First-principles data

1. Co_2 supported on Si(100)(2×1)-Cl, two Cl per dimer (one on each dimer atom), lowest-energy isomer located, incl. any surface reaction: HSE06+D3(BJ)//r²SCAN+rVV10 (remark: the same calculation in r2SCAN+rVV10 missed its lab check; an atom lies within the surface; the lowest form lies wholly beneath the top layer; it reacts with the surface, and a lower structure may well be missing) Eb = [n E_adatom/slab − E_cluster/slab − (n − 1) E_slab]/n 0.04 eV, Eb = (E_slab + n E_atom − E_cluster/slab)/n 2.50 eV
2. Sn_5 cluster on the bare TiSi2(001) surface of the C54 phase, best structure from the search, no reaction with the substrate: RPBE (remark: the same calculation in r2SCAN+rVV10 missed its lab check; rests on an intact structure that is metastable against reacting with the surface; the thin slab distorts; the surface is metastable, as it has a lower form) Eb = [n E_adatom/slab − E_cluster/slab − (n − 1) E_slab]/n -0.08 eV, adatom detachment energy (one atom, final state an isolated adatom) 0.00 eV, Eb = (E_slab + n E_atom − E_cluster/slab)/n 3.24 eV, reaction energy for dissociation into adsorbed fragments of 3 and 2 atoms 0.00 eV
3. supported Mg_6 cluster on bare RuO2(110), best structure from the search, no reaction with the substrate: r²SCAN+rVV10 (remark: this method missed its lab check; a larger cell may hold a lower, longer shape; rests on an intact structure that is metastable against reacting with the surface; the slab's magnetism may be an artefact) Eb = [n E_adatom/slab − E_cluster/slab − (n − 1) E_slab]/n -0.29 eV, adatom detachment energy (one atom, final state an isolated adatom) -0.65 eV, formation energy per atom relative to the bulk metal -1.42 eV, Eb = (E_slab + n E_atom − E_cluster/slab)/n 3.24 eV, reaction energy for dissociation into adsorbed fragments of 4 and 2 atoms -1.38 eV, reaction energy for dissociation into adsorbed fragments of 3 and 3 atoms -1.09 eV
4. cluster of 4 Re atoms on the clean rutile TiO2(110) surface, best structure from the search, no reaction with the substrate: r²SCAN+rVV10 (remark: this method missed its lab check; rests on an intact structure that is metastable against reacting with the surface; depends on the slab's thickness) Eb = [n E_adatom/slab − E_cluster/slab − (n − 1) E_slab]/n 2.25 eV, adatom detachment energy (one atom, final state an isolated adatom) 3.12 eV, formation energy per atom relative to the bulk metal 2.97 eV, Eb = (E_slab + n E_atom − E_cluster/slab)/n 4.99 eV, reaction energy for dissociation into adsorbed fragments of 2 and 2 atoms 2.68 eV
5. supported cluster of 5 palladium atoms on bare β-Si3N4(0001), best structure from the search, no reaction with the substrate: rev-vdW-DF2 (remark: the same calculation in r2SCAN+rVV10 missed its lab check; the surface is metastable, as it has a lower form) Eb = [n E_adatom/slab − E_cluster/slab − (n − 1) E_slab]/n -0.10 eV, adatom detachment energy (one atom, final state an isolated adatom) -0.16 eV, formation energy per atom relative to the bulk metal 0.08 eV, Eb = (E_slab + n E_atom − E_cluster/slab)/n 3.95 eV, reaction energy for dissociation into adsorbed fragments of 3 and 2 atoms -0.63 eV
6. Au4 cluster adsorbed on monolayer MoSe2, best structure from the search, no reaction with the substrate: r²SCAN+rVV10 (remark: this method missed its lab check) Eb = [n E_adatom/slab − E_cluster/slab − (n − 1) E_slab]/n 1.26 eV, adatom detachment energy (one atom, final state an isolated adatom) 2.00 eV, formation energy per atom relative to the bulk metal 1.52 eV, Eb = (E_slab + n E_atom − E_cluster/slab)/n 2.30 eV, reaction energy for dissociation into adsorbed fragments of 2 and 2 atoms 1.36 eV
7. a 3-atom Rh cluster on hydroxylated monoclinic HfO2(-111), with 2.3 terminal OH and 2.3 bridging OH per nm², lowest form found, unreacted with the surface: r²SCAN+rVV10 (remark: this method missed its lab check; may include a change of the surface itself; rests on an intact structure that is metastable against reacting with the surface) Eb = [n E_adatom/slab − E_cluster/slab − (n − 1) E_slab]/n 0.40 eV, adatom detachment energy (one atom, final state an isolated adatom) 0.77 eV
8. a 2-atom In cluster on bare wurtzite ZnO(10-10), lowest form found, unreacted with the surface: HSE06+D3(BJ)//r²SCAN+rVV10 (remark: the same calculation in r2SCAN+rVV10 missed its lab check; the program warned about an electronic state) Eb = [n E_adatom/slab − E_cluster/slab − (n − 1) E_slab]/n 0.10 eV, adatom detachment energy (one atom, final state an isolated adatom) 0.19 eV
9. Sn2/Ir(111), best structure from the search, no reaction with the substrate: r²SCAN+rVV10 (remark: this method missed its lab check) Eb = [n E_adatom/slab − E_cluster/slab − (n − 1) E_slab]/n 0.04 eV, adatom detachment energy (one atom, final state an isolated adatom) 0.09 eV, Eb = (E_slab + n E_atom − E_cluster/slab)/n 5.00 eV
10. Cu_6 on F-terminated TiN(111), F filling every site of the next N layer, best structure from the search, no reaction with the substrate: DFT (PBEsol) (remark: the same calculation in r2SCAN+rVV10 missed its lab check; the intact adatom is only metastable; an idealized termination) Eb = [n E_adatom/slab − E_cluster/slab − (n − 1) E_slab]/n 2.03 eV, adatom detachment energy (one atom, final state an isolated adatom) 2.93 eV
11. W_2 on clean Ge(100)-p(2×2) with buckled dimers, lowest-energy isomer located, incl. any surface reaction: r²SCAN+rVV10 (remark: this method missed its lab check; may include a change of the surface itself; an atom lies within the surface; the lowest form lies wholly beneath the top layer; it reacts with the surface, and a lower structure may well be missing) Eb = [n E_adatom/slab − E_cluster/slab − (n − 1) E_slab]/n -0.04 eV, formation energy per atom relative to the bulk metal 2.00 eV, Eb = (E_slab + n E_atom − E_cluster/slab)/n 6.35 eV
12. cluster of 2 Zn atoms on Ru(0001) precovered with 0.25 ML of O at hcp sites in a (2×2) pattern, best structure from the search, no reaction with the substrate: DFT (PBEsol) (remark: the same calculation in r2SCAN+rVV10 missed its lab check) Eb = [n E_adatom/slab − E_cluster/slab − (n − 1) E_slab]/n 0.15 eV, adatom detachment energy (one atom, final state an isolated adatom) 0.29 eV, formation energy per atom relative to the bulk metal 0.01 eV, Eb = (E_slab + n E_atom − E_cluster/slab)/n 1.57 eV
13. Bi6 on S-deficient monolayer MoS2 (freestanding, one S vacancy per 16 top S sites), best structure from the search, no reaction with the substrate: rev-vdW-DF2 (remark: the same calculation in r2SCAN+rVV10 missed its lab check; each separated part has a vacancy of its own) Eb = [n E_adatom/slab − E_cluster/slab − (n − 1) E_slab]/n -0.52 eV, adatom detachment energy (one atom, final state an isolated adatom) -0.36 eV, reaction energy for dissociation into adsorbed fragments of 4 and 2 atoms 1.07 eV, reaction energy for dissociation into adsorbed fragments of 3 and 3 atoms 1.80 eV
14. 3-atom bismuth cluster adsorbed on θ-TaN(0001) whose next N sites are all filled by NH, best structure from the search, no reaction with the substrate: r²SCAN+rVV10 (remark: this method missed its lab check; the intact adatom is only metastable; the program warned about an electronic state; the slab's magnetism may be an artefact; an idealized termination) Eb = [n E_adatom/slab − E_cluster/slab − (n − 1) E_slab]/n 1.32 eV, adatom detachment energy (one atom, final state an isolated adatom) 2.03 eV
15. supported Sb_2 cluster on bare GaAs(110), best structure from the search, no reaction with the substrate: rev-vdW-DF2 (remark: the same calculation in r2SCAN+rVV10 missed its lab check) Eb = [n E_adatom/slab − E_cluster/slab − (n − 1) E_slab]/n 0.39 eV, adatom detachment energy (one atom, final state an isolated adatom) 0.79 eV, Eb = (E_slab + n E_atom − E_cluster/slab)/n 2.49 eV
16. supported Sn_2 cluster on bare ZrN(100), best structure from the search, no reaction with the substrate: r²SCAN+rVV10 (remark: this method missed its lab check) Eb = [n E_adatom/slab − E_cluster/slab − (n − 1) E_slab]/n -0.16 eV, adatom detachment energy (one atom, final state an isolated adatom) -0.32 eV, Eb = (E_slab + n E_atom − E_cluster/slab)/n 3.73 eV